First-principles data

[DFT-PBEsol] trigonal ScInSe₂O₈ (P3̄m1): k (193 nm) = 0.936
[DFT-PBEsol] rhombohedral cesium hexafluoroiodate(V) (R3̄) (remark: doubtful: two programs disagree under PBEsol): k (193 nm) = 0.692
[DFT-PBEsol] SrNb2S6 (P-31m): k (193 nm) = 1.403
[DFT-PBEsol] HgZn5S5Se (P3m1): k (193 nm) = 1.947
[DFT-PBEsol] PbRhO3 (P63/mmc), on the lattice of BaRhO3 (remark: doubtful): k (193 nm) = 1.984
[rev-vdW-DF2] trigonal Lu₂Ge₂O₅ (P3̄m1): k (193 nm) = 1.486
[DFT-r2SCAN] CaRhAs (P42/mmc): k (193 nm) = 1.430
[DFT-r2SCAN] hexagonal Hf₆PtAl₂ (P6̄2m) (remark: doubtful: two programs disagree under PBEsol): k (193 nm) = 1.947
[DFT-PBEsol] tetragonal WIrCu (I4mm) (remark: doubtful: two programs disagree under PBEsol): k (193 nm) = 2.530
[DFT-PBEsol] monoclinic Lu₂NbVO₈ (C2) (remark: doubtful): k (193 nm) = 1.193
[r²SCAN+D3(BJ)] monoclinic sodium hydrogen selenide (C2/m) (remark: doubtful): k (193 nm) = 1.019
[DFT-PBEsol] CaGe3Te4 (Pm): k (193 nm) = 2.029